Q: What does GGA-PBEsol give for the (0 1 0) face of VRh$_5$ (space group Cmmm, orthorhombic) (5.6 Å thin film)?
A: The electronic DOS in a window of about ±0.2 eV centered on the Fermi energy is 0.964 states/eV per atom.

Q: What does GGA-PBEsol give for the (1 0 0) face of Ca$_2$Pd$_2$Bi (space group C2/c, monoclinic) (14.6 Å thin film)?
A: The electronic DOS in a window of about ±0.2 eV centered on the Fermi energy is 0.329 states/eV per atom.

Q: What does r2SCAN+SOC give for the (10-10) surface of Sc2HfZn6 (space group P6/mmm) (19.3 Å film)?
A: The electronic DOS in a window of about ±0.2 eV centered on the Fermi energy is 0.746 states/eV per atom.

Task: estimate the rev-vdW-DF2 result for the (11$\bar{2}$0) face of SrCaAu$_2$Ga$_2$ (space group P$\bar{3}$m1, trigonal) (6.8 Å thin film).
Answer: electronic DOS in a window of about ±0.2 eV centered on the Fermi energy 0.792 states/eV per atom

Q: What does HSE give for the (11$\bar{2}$0) face of Ta$_3$NbC$_2$N$_2$ (space group P$\bar{6}$m2, hexagonal) (7.4 Å thin film)?
A: The electronic DOS in a window of about ±0.2 eV centered on the Fermi energy is 0.435 states/eV per atom.

Q: What does HSE give for Pt$_3$In (space group I4/mmm, tetragonal)?
A: The electronic DOS in a window of about ±0.2 eV centered on the Fermi energy is 0.559 states/eV per atom and the Fermi-surface average of v$_F$ is 5.351 10⁵ m/s.

Task: estimate the GGA-PBEsol result for a (100) film of Hf3Si (about 11 Å thick).
Answer: electronic DOS in a window of about ±0.2 eV centered on the Fermi energy 0.904 states/eV per atom

Task: estimate the r2SCAN+rVV10 result for Zr2RhAu6 (space group C2/m).
Answer: electronic DOS in a window of about ±0.2 eV centered on the Fermi energy 0.389 states/eV per atom

Q: What does GGA-PBEsol give for the (11$\bar{2}$0) face of SrRh$_2$O$_6$ (space group P$\bar{3}$1m, trigonal) (10.4 Å thin film)?
A: The electronic DOS in a window of about ±0.2 eV centered on the Fermi energy is 0.597 states/eV per atom, the spin polarization ratio near the Fermi energy is -13.14 % and the maximum atom-resolved spin moment is 0.166 μ_B.

Q: What does rMS-RPBEl give for a 2D sheet of HfZrVS$_6$ (space group R3, rhombohedral) (1 ML)?
A: The electronic DOS in a window of about ±0.2 eV centered on the Fermi energy is 0.342 states/eV per atom, the spin polarization ratio near the Fermi energy is 98.41 % and the maximum atom-resolved spin moment is 1.174 μ_B.

Task: estimate the BEEF-vdW result for the (0 0 1) face of Ti$_2$Sn (space group Cmcm, orthorhombic) (4.4 Å thin film).
Answer: electronic DOS in a window of about ±0.2 eV centered on the Fermi energy 1.475 states/eV per atom

Task: estimate the HSE12s+SOC result for a (100)-oriented film of Sc$_2$Pt$_2$Ga (around 8 Å in thickness, indices relative to the ordered structure's axes, outermost Ga exchanged for Sn).
Answer: electronic DOS in a window of about ±0.2 eV centered on the Fermi energy 0.419 states/eV per atom